Simulation summary

Crystal & Case & Theory & Remark & Result \\
\hline
a-Si$_{3}$N$_{4}$ with 4.3 NH$_{2}$/nm² and 4.3 NH/nm² & reaction [C5H7O2]* + WF6 → F* + [C5H7O2]WF5 at a full inhibitor layer of acetylacetone (enol) (bound by Hacac + NH2* → C5H7O2* + NH3; 3.4 per nm²), 10 Pa gas pressure, 1.16 nm² cell & transition-state theory on rev-vdW-DF2//r²SCAN+rVV10 & not checked against measurements; a higher saddle may lie on the way; an unconfirmed saddle; its edge-sharing tetrahedra may be unusually reactive; its electronic state is in doubt; one patch of a glass that a learned potential made; the slab has a lower form; with estimated vibrations & log k (base 10, k in s⁻¹) for the surface reaction from the adsorbed state at 400 °C -10.8 \\
amorphous SiO$_{2}$ film surface with an areal OH density of 4.1/nm² & reaction O-H* + MoF6 → O-MoF5* + HF at a full inhibitor layer of trimethoxy(propyl)silane (bound by Si(nPr)(OMe)3 + H* → SiC5H13O2* + CH4O; 2.8 per nm²), 10 Pa gas pressure, 1.45 nm² cell & transition-state theory on optB88-vdW//r²SCAN+rVV10 & not checked against measurements; one patch of a glass that a learned potential made; the slab has a lower form; with estimated vibrations & log k (base 10, k in s⁻¹) for the surface reaction from the adsorbed state at 400 °C -5.2 \\
amorphous HfO$_{2}$ film surface with an areal OH density of 6.7/nm² & reaction RuCp2 → Ru(C5H5)* + C5H5* (RuCp2 = bis(cyclopentadienyl)ruthenium), 10 Pa gas pressure, 1.19 nm² cell & transition-state theory on rev-vdW-DF2//r²SCAN+rVV10 & this method missed its lab check on sticking probabilities; a higher saddle may lie on the way; a lower path may exist; crowded by its periodic images; one patch of a glass that a learned potential made; the saddle covers only part of the step; the saddle may be that of another motion; with estimated vibrations & log k (base 10, k in s⁻¹) for the surface reaction from the adsorbed state at 250 °C -14.8 \\
amorphous Al$_{2}$O$_{3}$ film surface with an areal OH density of 7.2/nm² & reaction O-H* + PH2(tBu) → O-PH2* + isobutane (PH2(tBu) = (tert-butyl)phosphine), 10 Pa gas pressure, 1.11 nm² cell & transition-state theory on rev-vdW-DF2//r²SCAN+rVV10 & this method missed its lab check on sticking probabilities; one patch of a glass that a learned potential made; other bonds change too; the slab has a lower form; with estimated vibrations & log k (base 10, k in s⁻¹) for the surface reaction from the adsorbed state at 250 °C -13.7 \\
bare TiN(100) & reaction Mo(NMe2)4 → Mo(NMe2)3* + NMe2* (Mo(NMe2)4 = tetrakis(dimethylamido)molybdenum), 1.16 nm² cell, gas at 10 Pa & transition-state theory on rev-vdW-DF2//r²SCAN+rVV10 & this method missed its lab check on sticking probabilities; a higher saddle may lie on the way; a structure isn't fully relaxed; crowded by its periodic images; the path was followed in a higher electronic state; with estimated vibrations & log k (base 10, k in s⁻¹) for the surface reaction from the adsorbed state at 250 °C 5.7 \\
a-WO$_{3}$ with 4.1 OH/nm² (W native oxide model) & reaction O-[C5H13O2Si]* + Hf(NMe2)4 → O-Hf(NMe2)3* + [C5H13O2Si]NMe2 (Hf(NMe2)4 = tetrakis(dimethylamido)hafnium) at a full inhibitor layer of trimethoxy(propyl)silane (bound by Si(nPr)(OMe)3 + H* → SiC5H13O2* + CH4O; 2.0 per nm²), less one molecule per cell,, 10 Pa gas pressure, 1.46 nm² cell & transition-state theory on optB88-vdW//r²SCAN+rVV10 & not checked against measurements; from a constrained structure, not a true saddle; one patch of a glass that a learned potential made; with estimated vibrations & log k (base 10, k in s⁻¹) for the surface reaction from the adsorbed state at 250 °C -7.1 \\
clean (0001) facet of Ru & reaction Ti(NMe2)4 → Ti(NMe2)3* + NMe2* (Ti(NMe2)4 = tetrakis(dimethylamido)titanium) at a full inhibitor layer of bis(dimethylamino)dimethylsilane (bound by SiMe2(NMe2)2 → SiC6H17N2* + ½ H2; 1.9 per nm²), 10 Pa gas pressure, 1.57 nm² cell & transition-state theory on optB88-vdW//r²SCAN+rVV10 & not checked against measurements; a structure isn't fully relaxed; from a constrained structure, not a true saddle; the inhibitors move aside, over an unknown barrier; with estimated vibrations & log k (base 10, k in s⁻¹) for the surface reaction from the adsorbed state at 250 °C -17.0 \\
amorphous TiO$_{2}$ film surface with an areal OH density of 4.1/nm² & reaction HfCp2Cl2 → Hf(C5H5)2Cl* + Cl* (HfCp2Cl2 = dichlorobis(cyclopentadienyl)hafnium), 10 Pa gas pressure, 1.46 nm² cell & transition-state theory on optB88-vdW//r²SCAN+rVV10 & r2SCAN+rVV10 missed its lab check on sticking probabilities; one patch of a glass that a learned potential made & log k (base 10, k in s⁻¹) for the surface reaction from the adsorbed state at 250 °C 11.6 \\
amorphous Ta$_{2}$O$_{5}$ film surface with an areal OH density of 4.7/nm² & reaction [C6H6N]* + MoO2Cl2 → Cl* + [C6H6N]MoO2Cl at a full inhibitor layer of aniline (bound by aniline + OH* → C6H6N* + H2O; 3.9 per nm²), less one molecule per cell,, 10 Pa gas pressure, 1.27 nm² cell & transition-state theory on rev-vdW-DF2//r²SCAN+rVV10 & not checked against measurements; one patch of a glass that a learned potential made; the slab has a lower form; with estimated vibrations & log k (base 10, k in s⁻¹) for the surface reaction from the adsorbed state at 400 °C 7.6 \\
clean (110) facet of Mo & reaction C2H5O* + H2O → EtOH + OH* at a full inhibitor layer of ethanol (bound by EtOH → C2H5O* + ½ H2; 5.9 per nm²), 10 Pa gas pressure, 1.54 nm² cell & transition-state theory on optB88-vdW//r²SCAN+rVV10 & r2SCAN+rVV10 missed its lab check on layers' densities and losses; a barrierless path may exist; includes a rearrangement of the surface; the reference surface relaxed to a lower form & log k (base 10, k in s⁻¹) for the surface reaction from the adsorbed state at 250 °C 13.0 \\
Cu2O(100) with 5.6 bridging OH per nm² (a model of copper's native oxide) & reaction O-H* + Ru(C6H6)(chd) → O-Ru(chd)(C6H6·H)* (Ru(C6H6)(chd) = (benzene)(1,3-cyclohexadiene)ruthenium), 1.43 nm² cell, gas at 10 Pa & transition-state theory on rev-vdW-DF2//r²SCAN+rVV10 & this method missed its lab check on sticking probabilities; a lower path may exist; with estimated vibrations & log k (base 10, k in s⁻¹) for the surface reaction from the adsorbed state at 250 °C -4.4 \\
clean (111) facet of Cu & reaction Ru(EtCp)2 → Ru(EtCp)* + EtCp* (Ru(EtCp)2 = bis(ethylcyclopentadienyl)ruthenium) at a full inhibitor layer of acetic acid (bound by AcOH → C2H3O2* + ½ H2; 6.7 per nm²), less one molecule per cell,, 10 Pa gas pressure, 1.48 nm² cell & transition-state theory on rev-vdW-DF2//r²SCAN+rVV10 & not checked against measurements; an unconfirmed saddle; the inhibitors move aside, over an unknown barrier; with estimated vibrations & log k (base 10, k in s⁻¹) for the surface reaction from the adsorbed state at 250 °C -20.7 \\